HSE06 ΔSCF on r2SCAN geometries predicts that an In atom (neighbours O at 2.04, 2.04, 2.12 and 2.15 Å; nearest metal Ga at 2.94 Å; 2.48 Å from the defect) at an O vacancy (charge +2; the missing O was bonded to 2 In and 2 Zn; nearest metals Zn at 2.0 Å, In at 2.2 Å, In at 2.5 Å, Zn at 2.6 Å and Ga at 3.1 Å) in amorphous-phase InGaZnO4 (remark: not checked against measurements; a learned potential made the glass; includes a lasting rearrangement of the glass; without the cell's charged background, about 0.2 eV higher per unit of positive charge) has a core-level In 3d binding-energy shift (relative to its element's mean in the defect-free film) of 0.90 eV.

r2SCAN+rVV10 predicts that the reaction Si-C + HF → Si-F + H-C of one molecule with one Si-C bond in bridged organosilica glass (SiCOH) with 25% CH2 and 75% O bridges (simulated as Si32C16O48H32) (a single typical 1.85 Å bond between the attacked Si (bound to 2 O, 2 C) and the leaving C (bound to 2 H, 2 Si, angles to the bond 105°, 109°, 118°)) (remark: this method missed its lab check on reaction energies; the glass is a bond-switching model) has a reaction energy (from the free gas and the empty glass, negative if favourable) of -0.76 eV.

r2SCAN+rVV10 gives a 4-atom Mo cluster on monolayer MoSe2 (lowest flat-lying form) a shortest Mo-Mo distance within the cluster of 2.26 Å, a shortest distance to a surface Se atom of 2.56 Å, a net Bader charge on the cluster of 0.88 e, a net Hirshfeld spin moment on the cluster of 0.0 μB and an adhesion energy against the free cluster frozen in this shape (positive if bound) of 3.00 eV.

ωB97M-V/SMD//B3LYP-D4 predicts that the aqueous cleavage of the Ge-H bond of GeH(GeH3)2-H (a cluster model of germanium) by water (helped by ethylenediamine) (1 M etchant, 3 more waters treated explicitly, associative channel) (remark: this method missed its lab check; rough, as its top isn't a saddle; ωB97M-V's barriers for Ge and SiGe are far above those from measured etch rates) has a gas-phase electronic part of the Gibbs energy barrier at 25 °C of 163.1 kJ/mol, a continuum solvation part of the Gibbs energy barrier at 25 °C of -57.0 kJ/mol, a zero-point part of the Gibbs energy barrier at 25 °C of -6.5 kJ/mol, a thermal enthalpy part of the Gibbs energy barrier at 25 °C of 3.1 kJ/mol and an entropic (-TΔS) part of the Gibbs energy barrier at 25 °C of 45.9 kJ/mol.